First-principles data

DD-RSH-CAM run on 4H-SiC, substitutional Ba on the C site (Ba_C), at the 2b Wyckoff position with 4 Si nearest neighbours, average distance 1.88 Å (remark: a charge may not be stable) finished: zero-phonon line for hole capture in charge state +1 = 1.96 eV, Franck–Condon shift for hole capture at charge +1 = 0.18 eV, average phonon energy for hole capture in charge state +1 = 87 meV, lower limit of the Huang-Rhys parameter for hole capture at q = +1 = 2.0, crossing-point barrier for nonradiative multiphonon hole capture by the center in charge state +1 = 4.48 eV, photoluminescence peak energy for radiative recombination of a valence-band hole with the defect in charge state +1 = 1.78 eV